Computed values

crystal; symmetry; system; functional; result
intermetallic WCuAl₄; No. 139; -; SCAN; density of states within about 0.2 eV of the Fermi level 0.140 states/eV per atom
Zr₃Si (zirconium silicide); No. 139; -; r²SCAN+rVV10; "density of states within about 0.2 eV of the Fermi level 0.865 states/eV per atom; mean Fermi velocity 3.418 10⁵ m/s"
Ag3AuSe2; R32; +2% uniaxial strain along [11-20]; DFT-PBEsol; "density of states within about 0.2 eV of the Fermi level 0.066 states/eV per atom; energy relative to the unstrained cell 0.631 meV/atom; uniaxial stress, positive in tension 0.490 GPa"
intermetallic Mg₂Ga; No. 194; -; DFT-PBEsol; "density of states within about 0.2 eV of the Fermi level 0.373 states/eV per atom; Drude plasma energy (mean over directions) 7.447 eV; Drude plasma energy (in the basal plane) 7.464 eV; Drude plasma energy (along c) 7.413 eV; resistivity times mean free path, ρλ (mean over directions) 9.990 10⁻¹⁶ Ω m²; resistivity times mean free path, ρλ (in the basal plane) 10.21 10⁻¹⁶ Ω m²"
intermetallic W₄CuGa; No. 97; -; DFT (r2SCAN); density of states within about 0.2 eV of the Fermi level 0.499 states/eV per atom
Hf₃TaO (hafnium tantalum oxide); No. 221; -; DFT-PBEsol; "density of states within about 0.2 eV of the Fermi level 0.528 states/eV per atom; shear modulus (Hill average) 87.53 GPa; Young's modulus (Hill average) 224.5 GPa; elastic constant C11 258.9 GPa; elastic constant C12 128.8 GPa; elastic constant C44 106.8 GPa"
ZrRuSi2; R-3m; -; DFT (LDA); "density of states within about 0.2 eV of the Fermi level 0.421 states/eV per atom; mean Fermi velocity 4.364 10⁵ m/s"
Ga1 S4 Sb3 Te2; No. 8; at the lattice parameters of In₃GaS₄Te₂; revTPSS; density of states within about 0.2 eV of the Fermi level 0.149 states/eV per atom
HfZrN; Pmn21; -; hybrid DFT (HSE06); density of states within about 0.2 eV of the Fermi level 0.314 states/eV per atom
Zn₂InN (zinc indium nitride); No. 166; -; DFT (r2SCAN); "density of states within about 0.2 eV of the Fermi level 0.233 states/eV per atom; mean Fermi velocity 5.941 10⁵ m/s; Drude plasma energy (mean over directions) 4.873 eV; Drude plasma energy (in the basal plane) 5.472 eV; resistivity times mean free path, ρλ (mean over directions) 17.69 10⁻¹⁶ Ω m²; resistivity times mean free path, ρλ (in the basal plane) 16.36 10⁻¹⁶ Ω m²"
intermetallic LaPt₃Zn₂; No. 191; -; BEEF-vdW; density of states within about 0.2 eV of the Fermi level 0.420 states/eV per atom
CrIrTe (chromium iridium telluride); No. 63; -; MS-PBEl; density of states within about 0.2 eV of the Fermi level 0.353 states/eV per atom
Sc₃GaO (scandium gallium oxide); No. 221; at the lattice parameters of Sc₃AlO; LAK; density of states within about 0.2 eV of the Fermi level 0.663 states/eV per atom
Ce1 H1 S1; No. 194; -; MGGAC; "density of states within about 0.2 eV of the Fermi level 1.622 states/eV per atom; spin polarisation near the Fermi level 99.58 %; largest spin moment on one atom 0.978 μB"
Ge1 N1 Ti2; No. 194; -; AM05; density of states within about 0.2 eV of the Fermi level 0.497 states/eV per atom
Bi1 Mo1 Sb1; No. 139; under biaxial strain of +1% in the (001) plane; rVV10; "density of states within about 0.2 eV of the Fermi level 0.586 states/eV per atom; energy relative to the unstrained cell 1.593 meV/atom; mean in-plane stress, positive in tension 0.940 GPa"
ScCdGa; P-6m2; -; BLYP; "density of states within about 0.2 eV of the Fermi level 0.726 states/eV per atom; mean Fermi velocity 4.279 10⁵ m/s"
InBiO₂ (indium bismuth oxide); No. 194; under biaxial strain of -3.6% in the (11-20) plane; DFT (r2SCAN); "density of states within about 0.2 eV of the Fermi level 0.136 states/eV per atom; mean in-plane stress, positive in tension -8.942 GPa"
intermetallic Zr₄PdAu; No. 97; at the lattice parameters of Zr₄PdCu; DFT (r2SCAN); density of states within about 0.2 eV of the Fermi level 0.903 states/eV per atom
GaBiS₂ (gallium bismuth sulfide); No. 13; at the lattice parameters of AlBiS₂; MS-B86bl; density of states within about 0.2 eV of the Fermi level 0.121 states/eV per atom
TiNi4Ga; Cmmm; -; DFT (LDA); density of states within about 0.2 eV of the Fermi level 0.789 states/eV per atom
F1 O2 Pd1; No. 20; -; rVV10+U; density of states within about 0.2 eV of the Fermi level 0.487 states/eV per atom
intermetallic YRhAuCu; No. 47; -; DFT-PBEsol; "density of states within about 0.2 eV of the Fermi level 0.122 states/eV per atom; shear modulus (Hill average) 57.01 GPa; Young's modulus (Hill average) 150.9 GPa; Drude plasma energy (mean over directions) 3.372 eV; resistivity times mean free path, ρλ (mean over directions) 35.61 10⁻¹⁶ Ω m²; Poisson's ratio (Hill average) 0.324"
Nb1 S2 Se2 Sn1; No. 187; -; HSE06+D3(BJ); density of states within about 0.2 eV of the Fermi level 0.437 states/eV per atom
intermetallic Nb₅Mo₃; No. 123; 6 GPa; HSE12s; density of states within about 0.2 eV of the Fermi level 0.701 states/eV per atom
Ta2Ti; I4/mmm; -; DFT (LDA); "density of states within about 0.2 eV of the Fermi level 1.784 states/eV per atom; mean Fermi velocity 3.429 10⁵ m/s"
ordered Zr₀.₅Ti₀.₅Se₂; No. 10; under biaxial strain of -1.5% in the (100) plane; HSE06+D3(BJ); "density of states within about 0.2 eV of the Fermi level 0.072 states/eV per atom; energy relative to the unstrained cell 4.992 meV/atom; mean in-plane stress, positive in tension -2.359 GPa"
CaYAgZn; F-43m; -; DFT (r2SCAN); "density of states within about 0.2 eV of the Fermi level 0.678 states/eV per atom; Drude plasma energy (mean over directions) 4.886 eV; resistivity times mean free path, ρλ (mean over directions) 12.68 10⁻¹⁶ Ω m²"
intermetallic MgScZr; No. 156; -; DFT (LDA); density of states within about 0.2 eV of the Fermi level 1.187 states/eV per atom
VNb₂TaC₄ (vanadium niobium tantalum carbide); No. 47; -; DFT (r2SCAN); density of states within about 0.2 eV of the Fermi level 0.403 states/eV per atom
TaNb3C2Sb2; P3m1; -; DFT-PBEsol; "density of states within about 0.2 eV of the Fermi level 0.543 states/eV per atom; shear modulus (Hill average) 85.20 GPa; Young's modulus (Hill average) 222.6 GPa; elastic constant C11 272.9 GPa; elastic constant C12 124.7 GPa; elastic constant C13 161.8 GPa"
Ge1 Pb1 Si1; No. 12; at the lattice parameters of SnGeSi; DFT (r2SCAN); density of states within about 0.2 eV of the Fermi level 0.073 states/eV per atom